Calculated properties

formula & space group & functional & result \\
\hline
monoclinic SrGeV$_2$O$_8$ & C2/c & r2SCAN shifted to the HSE06 gap & refractive index at 589 nm (at 8° from c) 1.97; refractive index at 589 nm (along b) 1.98; refractive index at 589 nm (nearly perpendicular to the bc plane) 2.04 \\
monoclinic NaBaMnCl$_6$ & C2 & r2SCAN+U+rVV10 shifted to the HSE06 gap & refractive index at 589 nm (at 33° from c) 1.57; refractive index at 589 nm (along b) 1.73; refractive index at 589 nm (at 36° from a) 1.88 \\
CsGdCdO3 & Cmcm, no. 63 & r2SCAN shifted to the HSE06 gap & refractive index at 589 nm (along a) 1.92; refractive index at 589 nm (along b) 1.86; refractive index at 589 nm (along c) 1.98 \\
monoclinic Na$_2$TbTmSe$_4$ & P2/m & r2SCAN+rVV10 shifted to the HSE06 gap & refractive index at 589 nm (perpendicular to the ab plane) 2.40; refractive index at 589 nm (along b) 2.58; refractive index at 589 nm (along a) 2.58 \\
Sr4GeSe5 & I4 & r2SCAN+rVV10 shifted to the HSE06 gap & refractive index at 589 nm (across c) 2.62; refractive index at 589 nm (along c) 2.54 \\
monoclinic ordered Rb$_{0.5}$Na$_{1.5}$AgAs & Pm & r2SCAN+rVV10 shifted to the HSE06 gap & refractive index at 589 nm (at 35° from a) 3.07; refractive index at 589 nm (along b) 3.83; refractive index at 589 nm (at 47° from c) 3.91 \\
monoclinic AgCuO$_2$ & P2$_1$/c & r2SCAN shifted to the HSE06 gap & refractive index at 589 nm (at 11° from c) 3.27; refractive index at 589 nm (along b) 3.48; refractive index at 589 nm (at 29° from a) 4.06 \\
hexagonal Ba$_5$Ru$_2$O$_9$Cl$_2$ & P6$_3$/mmc & r2SCAN shifted to the HSE06 gap & refractive index at 589 nm (across c) 2.06; refractive index at 589 nm (along c) 2.07 \\